Computed values

| Crystal | Space group | Case | Method | Remark | Result |
|---|---|---|---|---|---|
| surface reaction CH$_3$OH(ads) → CH$_3$(ads) + OH(ads) on CO-covered Mo(110) (7.1 CO per nm²) | - | periodic surface cell of 1.12 square nanometres | optB88-vdW//rev-vdW-DF2 | the same calculation in rev-vdW-DF2 missed its lab check on clean surfaces' barriers; a lower path, on which other bonds change too, may exist; any barrier to entering the layer is left out | apparent activation energy relative to the gas-phase reactant -0.08 eV |
| orthorhombic TiSi | Pnma | freestanding [100]-oriented nanowire, 1.02 nm in diameter,, modeled as a periodic Ti$_{18}$Si$_{18}$ cell of 36 atoms | DFT (r2SCAN) | not checked against measurements; magnetic here, unlike the bulk, perhaps spuriously | E − E$_{bulk}$ per atom at 0 K 0.798 eV/atom; excess energy normalized by the nominal surface area at 0 K 2.21 J m-2 |
| reaction H2* + Cl* → HCl* + H* on Al/Cu-terminated θ-CuAl2(101) | - | - | optB88-vdW//rev-vdW-DF2 | not checked against measurements | ΔE$_{rxn}$ (species adsorbed separately) 1.15 eV |
| the gas-phase protolysis GeCl3OCH3 + CH3OH → GeCl2(OCH3)2 + HCl | - | - | transition-state theory with Eckart tunneling on ωB97M-V//ωB97X-D3(BJ) | this method missed its lab check on rates | log10 of the per-collision reaction probability at 100 °C in the high-pressure limit -14.2; log10 of the per-collision reaction probability at 200 °C in the high-pressure limit -12.5; log10 of the per-collision reaction probability at 300 °C in the high-pressure limit -11.3; log10 of the per-collision reaction probability at 400 °C in the high-pressure limit -10.5 |
| α-cristobalite SiO$_2$(101) with 4.9 Q³ silanols/nm² | - | C atom (in C9H17HfN2; bonded to H, 2 C and Hf; one of 5 alike) of the adsorbed product of the step O-H* + HfCp(NMe2)3 → O-Hf(C5H5)(NMe2)2* + HNMe2, at a coverage of 0.61/nm² | PBEsol ΔSCF on r2SCAN+rVV10 geometries | not checked against measurements; the product may have lower forms | C 1s ΔBE relative to C bound to H, 2 C and Hf in gaseous CpHf[N(CH3)2]3 0.29 eV |
| non-crystalline Ni$_{30}$Al$_{45}$C$_{25}$ | - | melt-quench model | DFT-PBEsol | some light atoms bonded to each other; not fully relaxed; a learned potential made the glass | density 4.53 g/cm³ |
| interstitial O in amorphous In-Ga-O with an In/Ga atomic ratio of 1/1 | - | site whose relaxed q = 0 state is a peroxy group, bonds in Å: first O to Ga 1.90, In 2.18 and In 2.53, second O to In 2.13 and 2.43 | DD-PBE0 | a learned potential made the glass; not checked against measurements, and a related check on crystals missed; a single hole may be bound too weakly; one site in one model; a lower form of another sort isn't counted | effective correlation energy U_eff -0.93 eV |
| diamond-cubic Ge | - | substitutional Ag (Ag$_\text{Ge}$), ground-state structure at each charge state q | DFT (r2SCAN) | the spin is unsure | min eig(P$_{ij}$), elastic dipole tensor, q = +1, E$_F$ − E$_{VBM}$ = 0 (positive for expansion) -1.3 eV; intermediate principal value of the elastic dipole tensor (positive = expansive) for charge state +1, Fermi level at the VBM -1.3 eV; largest principal value of the elastic dipole tensor in charge state +1 with the Fermi level at the VBM (positive for lattice expansion) 10.1 eV |
| single In atom adsorbed at an A-type, square-microfaceted step of Cu(111) | - | - | transition-state theory on r2SCAN+rVV10 | this method missed its lab check on barriers | hop-over (roll-over) step-descent rate per path at 25 °C 1.4e+07 s⁻¹; hop-over (roll-over) step-descent rate per path at 100 °C 1.3e+08 s⁻¹; hop-over (roll-over) step-descent rate per path at 250 °C 1.6e+09 s⁻¹; hop-over (roll-over) step-descent rate per path at 400 °C 6.5e+09 s⁻¹ |
| amorphous In-Ga-Zn oxide (In:Ga:Zn = 5:1:6) | - | O atom (bonded to 1 In and 3 Zn; to 1 In and 2 Zn without the defect; 3.84 Å from the defect) at interstitial H (charge +1; as a hydroxyl; nearest metals Zn at 2.4 Å, Zn at 2.4 Å, In at 2.6 Å, Ga at 2.7 Å and In at 2.9 Å) | DFT (r2SCAN) | not checked against measurements; a learned potential made the glass; without the cell's charged background, about 0.2 eV higher per unit of positive charge; with the core hole its sign may differ | ΔE$_B$(O 1s, initial state) with respect to the pristine-film O average 0.39 eV; initial-state ΔBE(O 1s) vs. the same atom without the defect 0.93 eV |
| bilayer of GaSe-type GaInSe2 (Se-Ga-In-Se from the bottom) on ZrSe2 in AbC AccA stacking | - | stacking listed bottom to top, anions in uppercase, layers strained to a common in-plane lattice constant | rev-vdW-DF2 with spin-orbit coupling | not checked against measurements | valence band edge E$_v$ at the zone centre relative to the vacuum above the top surface -5.940 eV; contribution of layer 1 from the bottom to the valence band maximum 46 %; contribution of layer 2 from the bottom to the valence band maximum 54 %; CBM energy at the M point referenced to the top-surface vacuum level -5.494 eV; projected weight of the lowest-energy conduction band state on layer 1 from the bottom 99 %; projected weight of the lowest-energy conduction band state on layer 2 from the bottom 1 % |
| hexagonal Co | P6$_3$/mmc | fully relaxed (10$\bar{1}$0)[$\bar{1}$2$\bar{1}$0] shear deformation | DFT (r2SCAN) | the same calculation in PBEsol missed its lab check; the functionals may not fail in the same way; this functional wrongly puts hcp cobalt above fcc, which may make its peak early | ideal shear strength τ$_{max}$ (first peak of true stress vs. strain) 2.24 GPa |
| amorphous In-Ga oxide (In:Ga = 1:2) | - | Ga atom (bonded to 4 O at 1.80 to 1.94 Å) (the lower in coupling of 2 such), defect-free, quenched sample 3 | DFT (r2SCAN) | such values missed their lab check; a learned potential made the glass | C_Q (e²qQ/h) of ⁷¹Ga 22.1 MHz; η$_Q$ 0.54 |
| clean α-Fe$_2$O$_3$(01$\bar{1}$2) surface | - | reaction Fe(hfac)* + Hhfac(g) → Fe(hfac)2* + H* (on O) at a top Fe atom (originally bonded to 5 O), in-plane supercell area: 1.35 nm2 | r2SCAN+rVV10 | not checked against measurements; a state may be metastable; crowded by its periodic images | ΔE$_{rxn}$ for the ligand-uptake step -1.15 eV |
| Si-O bond-breaking step for hydridosilsesquioxane (cluster model SiH(OSiH$_3$)$_2$-OSiH$_3$) reacting with HF$_2$⁻ in water | - | 1 M etchant, 3 more waters treated explicitly, associative channel | LC-ωPBE-D3(BJ)/SMD//B3LYP-D4 | this method missed its lab check | G$_{rel}$ of the reactant complex (RC) at 25 °C, with the infinitely separated reactants set to zero 44.2 kJ/mol; ΔG(INT1, adduct) at 25 °C relative to separated reactants 46.3 kJ/mol; relative Gibbs energy of TS2 (2 H transfers, 25 °C, separated reactants = 0) 55.4 kJ/mol; Gibbs energy ΔG of the 2nd intermediate (addition complex) relative to the infinitely separated reactants at 25 °C 44.9 kJ/mol; Int3 adduct free energy vs. free reactants (25 °C) 50.0 kJ/mol; Gibbs free energy of TS3 (Si-O bond cleavage) relative to the separated reactants at 25 °C 54.1 kJ/mol |
| In-Ga-Zn oxide (amorphous, 2:3:1 metal atomic ratio) | - | O atom (bonded to 1 In and 2 Ga; to 2 In and 1 Ga without the defect; 3.68 Å from the defect) at interstitial H (charge +1; as a hydroxyl; nearest metals Ga at 2.4 Å, Ga at 2.5 Å, Ga at 2.9 Å, Ga at 2.9 Å and In at 3.4 Å) | HSE06 on r2SCAN geometries | such values missed their lab check; a learned potential made the glass | nuclear quadrupole coupling constant C_Q of ¹⁷O -4.56 MHz |
| gaseous SnCl3(OH) | - | name: trichloro(hydroxo)tin | binary-encounter-Bethe (BEB) theory on Hartree-Fock orbitals with an ωB97M-V threshold | this method missed its lab check | σ$_{max}$ (total electron-impact ionization) 13.2 Å² |
| gaseous Cu(dmap) | - | name: (1-dimethylamino-2-propoxo)copper | binary-encounter-Bethe (BEB) theory on G0W0 levels//ωB97X-D3(BJ) | not checked against measurements | total electron-impact ionization cross section at 50 eV 20.9 Å²; total electron-impact ionization cross section at 70 eV 22.7 Å²; total electron-impact ionization cross section at 100 eV 22.8 Å²; total electron-impact ionization cross section at 200 eV 19.3 Å²; total electron-impact ionization cross section at 500 eV 12.2 Å²; total electron-impact ionization cross section at 1000 eV 7.68 Å² |
| Ta-doped InGaZnO$_4$ (R3m, 11.1% of Zn sites substituted, 1.4×10²¹ cm⁻³) | - | crystal with separate Ga and Zn layers, neutral dopants in a periodic supercell, undoped r2SCAN lattice parameters, C$_s$ site symmetry, without SOC | HSE06 on r2SCAN geometries | not checked against measurements; another form is close in energy, and other methods may prefer it | doping-induced energy shift of the lowest VBM sublevel, majority spin -0.639 eV; share of the majority-spin VBM spectral weight carried by the lowest split level 7 %; shift of the second-lowest majority-spin VBM-derived level upon doping -0.189 eV; majority-spin spectral weight of the second-lowest level of the split valence band edge 54 % |
| 4H-SiC | - | B-vacancy pair (B$_\text{C}$–Va$_\text{Si}$), hexagonal (h) Si site and quasicubic (k) C site, spin moment 1 μB (q = 0) and 2 μB (q = -1), metastable at q = 0 | hybrid DFT (HSE06) | the same atoms are lower as another defect; may be a broken-symmetry spin state; such barriers missed their lab check, and real ones can be far lower | Marcus-theory energy barrier to hole capture, initial charge -1 0.61 eV |
| TiCl4 adsorbed on Al-terminated γ-TiAl(110) precovered with 17.5 Al per nm² | - | 1.37 nm² cell | optB88-vdW//rev-vdW-DF2 | the same calculation in rev-vdW-DF2 missed its lab check on clean surfaces | adsorption energy E$_{ads}$ (negative = bound) -1.00 eV; E$_{ads}$ − E$_{ads}$(clean surface), positive if weaker 1.50 eV |
| TiN(111)/orthorhombic Hf$_{0.5}$Zr$_{0.5}$O$_2$/TiN(111) stack | - | Ti atom (bonded to 5 N at 2.04 to 2.13 Å and 1 O at 2.24 Å; bonded to the added O; 2.3 Å into the electrode from the electrode's outer plane that the polarization points away from) at O on N's site (3.5 Å into the electrode from the electrode's outer plane that the polarization points towards) in a stack | LAK ΔSCF on r2SCAN geometries | atoms' shifts narrowly missed their lab check; one small model of the interface; the stack's own moments are left out | Ti 2p3/2 CEBE (zero at E$_F$, scale calibrated to one measured line) 454.91 eV; Ti 2p core-level shift relative to the mean binding energy inside the defect-free electrode -0.07 eV |
| In-Ga-Zn oxide (amorphous, 2:1:2 metal atomic ratio) | - | O atom (neighbours Zn at 1.86 Å (which has 4 O), Zn at 1.95 Å (4 O), In at 2.02 Å (5 O); 2.81 Å from the defect) at an O vacancy holding one H (charge -1; as H on metal; the missing O was bonded to 1 Ga and 3 Zn; nearest metals Zn at 1.7 Å, Ga at 2.1 Å, Zn at 2.5 Å, Zn at 2.8 Å and In at 2.8 Å) | DFT (r2SCAN) | not checked against measurements; a learned potential made the glass; it may ionize in a larger cell; metals trap two of the electrons, and in HSE06 such forms are almost never as stable as charge +1; without the cell's charged background, about 0.2 eV higher per unit of positive charge; with the core hole its sign may differ | ΔE$_B$(O 1s, initial state) with respect to the pristine-film O average -0.28 eV; initial-state ΔBE(O 1s) vs. the same atom without the defect -0.60 eV |
| wurtzite AlN | - | Ga-Hf pair (Ga$_\text{Al}$–Hf$_\text{Al}$), charge 0, spin 1/2, about C1 symmetry, nucleus: Al with 4 N at 1.87 to 1.90 Å, 5.33 Å from the atom with the most spin | hybrid DFT (HSE06) | - | e²qQ/h of ²⁷Al 2.27 MHz; quadrupolar asymmetry parameter η$_Q$ 0.57; site spin magnetisation (Voronoi-cell integration) 0.008 electrons; s-orbital spin population in the atom's PAW sphere 0.003 electrons; spin-up minus spin-down p occupation in the atom's PAW sphere 0.003 electrons; d contribution to the site's PAW-sphere spin magnetisation 0.001 electrons |
| Si$_{0.75}$Ge$_{0.25}$(001) channel strained to Si with HfO$_2$/SiO$_2$ as gate dielectric | - | Si atom (bonded to 1 O at 1.68 Å, 1 N at 1.70 Å, 1 Si at 2.31 Å and 1 Ge at 2.33 Å; bonded to the added N; 0.7 Å into the Si0.75Ge0.25 from the Si0.75Ge0.25/SiO2 interface at the channel's upper face) at a Si dangling bond (backed by one Ge, one O and one Si) with added NH2 (charge 0; 0.3 Å into the amorphous SiO2 from the Si0.75Ge0.25/SiO2 interface at the channel's upper face) in a stack | PBEsol ΔSCF on HSE06 geometries | atoms' shifts narrowly missed their lab check; one small model of the interface; the alloy is an ordered stand-in; the frozen core made Si's shifts 12% too large in test molecules | ΔBE (Si 2p, same atom, with defect minus without) 0.13 eV; Si 2p binding-energy shift excluding final-state screening, vs. the same atom with no defect 0.09 eV; final-state contribution to the Si 2p core-level shift relative to the same atom without the defect 0.04 eV |
| dissociative electron attachment to gas-phase Cr(CO)$_5$(PF$_3$) forming PF$_3$⁻ and Cr(CO)$_5$ | - | - | r2SCAN-D4//ωB97X-D3(BJ) | not checked against measurements | minimum energy thermochemically required for the reaction at 0 K 1.96 eV |
| alpha-Al$_2$O$_3$ | - | C-vacancy pair (C$_\text{Al}$–Va$_\text{Al}$), ground-state structure at each charge state q | hybrid DFT (HSE06) | the spin is unsure; not checked against measurements | V$_{rel}$ (q = 0) 5.4 Å³ |
| one He atom on unsupported pristine monolayer MoTe$_2$ in the 1H phase | - | - | transition-state theory on rev-vdW-DF2 on r2SCAN+rVV10 geometries | not checked against measurements; rough, by a factor of ten or more; no tunnelling | log10 of the crossing frequency in s⁻¹ through a single pore from the gas at 1 bar, 25 °C -56.3; log10 of the crossing frequency in s⁻¹ through a single pore from the gas at 1 bar, 400 °C -21.2 |
| Y substituting for Ga at the 180° domain wall on (11$\bar{2}$0) in wurtzite GaN | - | a-plane (armchair) inversion domain boundary, q = 0, one defect in every 114 Å² of boundary, no bowing during motion | LDA on r2SCAN+rVV10 geometries | not checked against measurements | migration barrier for the domain-wall step through the defect, easier direction 1.992 eV; barrier to the wall stepping through the defect in the less favourable direction 1.992 eV; overall activation energy for the domain wall to cross the defect, easier direction 2.442 eV; highest overall energy barrier for domain-wall motion past the defect in the harder direction 2.443 eV; intrinsic domain-wall motion barrier (no defect) for the same wall area 2.277 eV |
| reaction Ru(C2H5)Cp(CO)2* → RuCp(CO)2* + C2H5* on Ru(10-11) | - | - | harmonic transition-state theory on RPBE//rev-vdW-DF2 | - | 200 °C forward rate constant, log10(k/s⁻¹) 6.5; 300 °C forward rate constant, log10(k/s⁻¹) 7.9 |
| hexagonal Ti$_2$AlN | P6$_3$/mmc | interstitial vanadium diffusion | optB86b-vdW on r2SCAN geometries | - | magnetic moment of V at the transition state 0 μ_B |
| shorted metal-ferroelectric-metal structure of Pca2_1 Hf$_{0.5}$Zr$_{0.5}$O$_2$(001) with N-terminated TiN(111) as top and bottom electrodes | - | 8 cation planes thick, ordered alloy, rock-salt TiN strained to fit the film, abrupt single-domain model, polarization counted from cubic fluorite, with 1 O removed for each outermost cation at its top interface, at the bottom electrode | r2SCAN+rVV10 | this method missed its lab check; an electrode reconstructed; includes any change in the interface's bonding | change in electron Schottky barrier height on polarization reversal (P away from minus toward the electrode) -2.95 eV; effective screening length of the metal–ferroelectric interface -0.215 Å |